We ran MS0 on CsAsH in C2/m and found that its conduction-band effective mass is 0.51 m0. When MnGa2O4 in Fd-3m is calculated with BEEF-vdW (remark: not the ground state), the conduction-band effective mass is 0.19 m0. We ran r2SCAN on CsRbInBr5 in Pmmm, No. 47 and found that its conduction-band effective mass is 0.51 m0. We ran MGGAC on ThSe2Cl2 in C2/m and found that its conduction-band effective mass is 0.50 m0. Experimentally, HgSe (F-43m) has an electron mass of 0.03 m_e (density-of-states). When HgSe in Pnma, No. 62 is calculated with HISS, the conduction-band effective mass is 0.17 m0. We ran LDA on TaIrGe in F-43m and found that its conduction-band effective mass is 0.27 m0. When CaMg2S3 in P-3m1, No. 164 is calculated with revTPSS, the conduction-band effective mass is 0.47 m0. When Ba3Sr3Bi2SbCl3 in Cm is calculated with HISS (remark: doubtful), the conduction-band effective mass is 0.29 m0. We ran AM05 on CsKMg2Sb2 in P4mm, No. 99 and found that its conduction-band effective mass is 0.28 m0. We ran r2SCAN on RbCrSe2 in R-3m, No. 166 and found that its conduction-band effective mass is 0.42 m0. When CsCuCdSeS in C2/m, No. 12 is calculated with PBEsol, the conduction-band effective mass is 0.30 m0. When Ta2SbO7F in Cmmm is calculated with PBEsol, the conduction-band effective mass is 0.31 m0. We ran HISS on an isolated sheet of GeSbTe in Pnna, No. 52 (1 layer) and found that its conduction-band effective mass is 1.22 m0. We ran LDA on ZnTa2O6 in C2/m and found that its conduction-band effective mass is 0.88 m0. When Y3Sc2InN6 in Cmmm, No. 65 is calculated with GAM, the conduction-band effective mass is 0.24 m0. When an isolated sheet of NbSe2Br2 in C2/m, No. 12 (2 layers) is calculated with rVV10 (remark: doubtful), the conduction-band effective mass is 1.25 m0.